Computed values

Compound  System  Theory  Remark  Result
a 6-atom Ni cluster on bare NiAl(110)  unreacted with the surface  RPBE  the same calculation in r2SCAN+rVV10 missed its lab check; the program warned about an electronic state  energy of the heaped or upright form less the flat-lying form 0.33 eV
one Ta-for-Si substitution 4.2 Å deep in TaSi₂(101̄2) with Si termination  -  BEEF-vdW on rescaled rev-vdW-DF2 geometries  the same calculation in rev-vdW-DF2 missed its lab check on pure metals  E_sub (Ta replacing Si, solid Ta and Si as references) 1.84 eV